Computed values

gaseous Pt(CO)2(PMe3), name: dicarbonyl(trimethylphosphine)platinum | ωB97M-V without VV10//ωB97X-D3(BJ) (remark: not checked against measurements) | mean static electronic polarizability ⟨α⟩: 19.9 Å^3
gaseous Co(OAc)3, name: tris(acetato)cobalt | ωB97M-V without VV10//ωB97X-D3(BJ) (remark: not checked against measurements) | mean static electronic polarizability ⟨α⟩: 17.8 Å^3
gaseous RhCp(NCMe), name: (acetonitrile)(cyclopentadienyl)rhodium | ωB97M-V without VV10//ωB97X-D3(BJ) (remark: not checked against measurements) | mean static electronic polarizability ⟨α⟩: 17.8 Å^3
gaseous P(NH2)(NHtBu)2, name: aminobis(tert-butylamino)phosphine | ωB97M-V without VV10//ωB97X-D3(BJ) (remark: not checked against measurements) | mean static electronic polarizability ⟨α⟩: 22.7 Å^3
gaseous BMe2(NiPr2), name: (diisopropylamino)dimethylborane | ωB97M-V without VV10//ωB97X-D3(BJ) (remark: not checked against measurements) | mean static electronic polarizability ⟨α⟩: 18.2 Å^3
gaseous Se(OiPr)2, name: diisopropoxoselenium | ωB97M-V without VV10//ωB97X-D3(BJ) (remark: not checked against measurements) | mean static electronic polarizability ⟨α⟩: 16.9 Å^3